Calculated properties

According to r2SCAN, AcAsO (No. 63) has a plasma frequency of 3.52 eV, a rms Fermi velocity of 7.76 ×10⁵ m/s, a resistivity times mean free path of 34.6 ×10⁻¹⁶ Ω m², a lowest plasma frequency of 0.35 eV, a highest plasma frequency of 5.58 eV and a resistivity times mean free path along best axis of 15.9 ×10⁻¹⁶ Ω m². At the r2SCAN level, Sr3Zn3In (C2/m) shows a plasma frequency of 2.93 eV, a rms Fermi velocity of 3.93 ×10⁵ m/s, a resistivity times mean free path of 24.6 ×10⁻¹⁶ Ω m², a lowest plasma frequency of 1.84 eV, a highest plasma frequency of 3.66 eV and a resistivity times mean free path along best axis of 16.4 ×10⁻¹⁶ Ω m². At the r2SCAN level, Ca2Rh3Si (No. 166) shows a plasma frequency of 4.33 eV, a rms Fermi velocity of 5.42 ×10⁵ m/s, a resistivity times mean free path of 15.0 ×10⁻¹⁶ Ω m², a lowest plasma frequency of 3.82 eV, a highest plasma frequency of 5.22 eV and a resistivity times mean free path along best axis of 10.9 ×10⁻¹⁶ Ω m². At the r2SCAN level, CaAg4Au8 (No. 139) shows a plasma frequency of 5.41 eV, a rms Fermi velocity of 9.27 ×10⁵ m/s, a resistivity times mean free path of 16.5 ×10⁻¹⁶ Ω m², a lowest plasma frequency of 5.39 eV, a highest plasma frequency of 5.44 eV and a resistivity times mean free path along best axis of 16.4 ×10⁻¹⁶ Ω m².